DFT results

compound; space group; system; functional; remark; result
La2FeAlO6; P4/mmm; -; PET-OMat-S (machine-learned potential); -; "shear modulus (Hill average) 108.9 GPa; Young's modulus (Hill average) 254.3 GPa; elastic constant C11 253.6 GPa; elastic constant C12 64.94 GPa; elastic constant C13 60.42 GPa; elastic constant C33 270.2 GPa"
normal spinel zinc orthostannate; No. 227; -; MACE-MPA-0 (machine-learned potential); -; "shear modulus (Hill average) 48.62 GPa; Young's modulus (Hill average) 131.9 GPa; elastic constant C11 189.6 GPa; elastic constant C12 134.1 GPa; elastic constant C44 70.81 GPa; Poisson's ratio (Hill average) 0.356"
C5SiN8; No. 166; -; MACE-MPA-0+D3(BJ) (machine-learned potential); -; "shear modulus (Hill average) 149.5 GPa; Young's modulus (Hill average) 385.8 GPa; elastic constant C11 662.1 GPa; elastic constant C12 379.9 GPa; elastic constant C13 67.51 GPa; elastic constant C33 518.2 GPa"
Mg2PtHg; No. 194; -; PET-OMAD-S (machine-learned potential); -; "shear modulus (Hill average) 15.41 GPa; Young's modulus (Hill average) 43.61 GPa; elastic constant C11 132.8 GPa; elastic constant C12 122.9 GPa; elastic constant C13 32.87 GPa; elastic constant C33 144.1 GPa"
Hg3SSeTe; P3m1; -; GGA-PBE; doubtful: the k-mesh, or the interpolation on it, may be too coarse; "shear modulus (Hill average) 11.31 GPa; Young's modulus (Hill average) 31.04 GPa; elastic constant C11 57.93 GPa; elastic constant C12 34.61 GPa; Poisson's ratio (Hill average) 0.372; longitudinal speed of sound in a polycrystal 2.741 km/s"
TiMo3Al2C2; No. 156; -; MACE-MPA-0 (machine-learned potential); -; "shear modulus (Hill average) 101.1 GPa; Young's modulus (Hill average) 257.7 GPa; elastic constant C11 318.9 GPa; elastic constant C12 128.6 GPa; elastic constant C13 125.6 GPa; elastic constant C33 315.5 GPa"
Fe2Co3Pt3; No. 115; -; EAM (force field); -; "shear modulus (Hill average) 54.31 GPa; Young's modulus (Hill average) 149.6 GPa; elastic constant C11 242.4 GPa; elastic constant C12 185.0 GPa; elastic constant C13 184.9 GPa; elastic constant C33 229.4 GPa"
MgHg5Se3Te3; No. 156; in the MgCd5Se3Te3 lattice; PET-OMat-S (machine-learned potential); -; "shear modulus (Hill average) 12.43 GPa; Young's modulus (Hill average) 33.83 GPa; elastic constant C11 59.68 GPa; elastic constant C12 35.23 GPa; elastic constant C13 27.78 GPa; elastic constant C33 63.83 GPa"
ordered SnS0.25Se0.75; No. 47; in the Cd4SSe3 lattice; GGA-PBEsol; -; "shear modulus (Hill average) 28.26 GPa; Young's modulus (Hill average) 78.15 GPa"
TiSnS4; No. 164; -; vdW-DF; -; "shear modulus (Hill average) 18.54 GPa; Young's modulus (Hill average) 45.77 GPa; elastic constant C11 117.4 GPa; elastic constant C12 26.95 GPa; elastic constant C13 8.33 GPa"
Ca2AgGe; P4/mmm; -; SevenNet-l3i5 (machine-learned potential); -; "shear modulus (Hill average) 17.36 GPa; Young's modulus (Hill average) 45.95 GPa; highest zone-centre vibration of the computed cell 185.9 cm⁻¹"
cubic indium(III) nitride; -; -; GGA-PBE; -; "shear modulus (Hill average) 51.18 GPa; Young's modulus (Hill average) 134.6 GPa; elastic constant C11 158.1 GPa; elastic constant C12 102.2 GPa; elastic constant C44 76.64 GPa; Poisson's ratio (Hill average) 0.314"